First-principles data

* CaZnSbF (space group P4/nmm), (101) surface, ending in Sb over ZnF, from the bulk band edges: hybrid DFT (HSE06) E_vac − E_CBM 3.65 eV
* AlInN2 (space group Pna21), (110) surface plane, InN termination above InN, from the bulk band edges: DFT (r2SCAN) E_vac − E_CBM 3.61 eV
* Nd2Te3 (space group Pnma), (101) surface plane, Te termination above Te and NdTe, from the bulk band edges: hybrid DFT (HSE06) (remark: 4f levels left out) E_vac − E_CBM 5.09 eV
* Sr2ZnGe2OS6 (space group P-421m), (201) surface, ending in S over S, from the bulk band edges: DFT (r2SCAN) E_vac − E_CBM 3.80 eV
* AgP15 (space group P-1), (1-11) surface plane, 3 P termination above 3 P and 3 P, from the bulk band edges: r2SCAN+rVV10 E_vac − E_CBM 4.18 eV
* BaNiS2O8 (space group C2/m), (110) surface plane, O termination above S, O and 2 O, from the bulk band edges: hybrid DFT (HSE06) E_vac − E_CBM 4.15 eV
* PtMn2Ba3O9 (space group R-3m), (10-14) surface plane, a half-occupied layer of Mn2O2 termination above 2 O, from the bulk band edges: r2SCAN+U E_vac − E_CBM 3.89 eV
* SnCdCu2Te3S (space group Cm), (010) surface plane, a half-occupied layer of Te termination above Cu, from the bulk band edges: hybrid DFT (HSE06) E_vac − E_CBM 4.75 eV
* IrLa2O5 (space group I4/m), (101) surface plane, O termination above O and La, from the bulk band edges: DFT (r2SCAN) E_vac − E_CBM 4.45 eV
* Zn7MgO8 (space group Cm), (021) surface plane, MgZn3O4 termination above Zn4O4, from the bulk band edges: DFT (r2SCAN) E_vac − E_CBM 4.33 eV
* Zn2CuCa2P3 (space group P63/mmc), (10-12) surface plane, a half-occupied layer of Ca termination above Cu (out of CuP2), 2 P (out of CuP2), Zn, a half-occupied layer of Ca and Zn, from the bulk band edges: hybrid DFT (HSE06) E_vac − E_CBM 1.95 eV
* SrAs2O6 (space group P-31m), (11-20) surface plane, 2 O termination above O, from the bulk band edges: DFT (r2SCAN) E_vac − E_CBM 3.62 eV
* tellurite (TeO2), (010) surface plane, O termination above Te, O and O, from the bulk band edges: r2SCAN+rVV10 E_vac − E_CBM 3.92 eV
* Ca2Ta2O7 (space group Cmc21), (110) surface, ending in CaO over O, from the bulk band edges: hybrid DFT (HSE06) E_vac − E_CBM 2.32 eV
* CrN2 (space group P63/mmc), (10-12) surface, ending in CrN2 over CrN2, from the bulk band edges: DFT (r2SCAN) E_vac − E_CBM 3.87 eV
* Mg2CdTeSe2 (space group Cmc21), (100) surface, ending in MgSe over MgSe, from the bulk band edges: hybrid DFT (HSE06) E_vac − E_CBM 3.70 eV